Computed values

scheelite-type strontium molybdate, H at the O position, 2.5% H doping by DFT-HSE06 -> computed largest gap near EF 2.946 eV, computed occupied-unoccupied gap 2.243 eV, M_tot per cell 1 μB
Au₇Cu₂ in P6̄2m, no. 189, (101̄0) surface, d_slab = 20.0 Å by r2SCAN+D3(BJ) -> specific surface energy 1.54 J m-2
Nb₄Rh in R3̄m, no. 166, (0001) surface, d_slab = 13.8 Å by rev-vdW-DF2 (remark: doubtful: it includes the strain energy of another functional's geometry) -> specific surface energy 3.29 J m-2
Sr₂La₆LiMg₃ in I4mm, no. 107 by mBEEF (remark: doubtful: it includes the strain energy of another functional's geometry) -> energy of mixing ΔE_mix (reference states: SrLa₃Mg₂ and SrLa₃Li₂, both in space group P4/mmm) 1.857 meV/atom
ZrTi2SiO8 in Cmmm by DFT-PBEsol -> ΔEf -3.05 eV atom⁻¹
K₂Li₂TiS₄ in P1, no. 1 by DFT-r2SCAN -> median of the optical transition energies 5.530 eV
LaSbO₄ (lanthanum orthoantimonate) in C2/c, no. 15, (001) surface, d_slab = 10.2 Å by DFT-HSE06 -> average nearest-neighbor distance 2.021 Å, distance between the top and bottom atomic planes of the slab 9.534 Å, shortest interatomic distance 1.888 Å
CuFeBr₃I in P1, no. 1 by DFT (LDA) -> computed largest gap near EF 0.483 eV, computed occupied-unoccupied gap 0.483 eV
Ti₂Sn in P6₃/mmc, no. 194, Cu at the Sn position, 1-in-12 replacement by r2SCAN+rVV10 (remark: doubtful) -> substitution energy E_sub 1.34 eV
Sc₃Se in Pnma, no. 62 by DFT-HSE06 -> average DOS within approximately ±0.4 eV of the Fermi level 0.655 states/eV per atom
EuTl₃ in Pm3̄m, no. 221, (111) surface, d_slab = 8.2 Å by DFT (LDA) -> electron spin polarization in an energy window around EF 34.70 %, maximum local spin moment 6.796 μB
HfTi3C2N2 in P4/mmm, Ru substituting for Ti (next to 4 C and 2 N), 1 in 12 by DFT (LDA) (remark: doubtful: it includes the strain energy of another functional's geometry) -> substitution energy E_sub 4.09 eV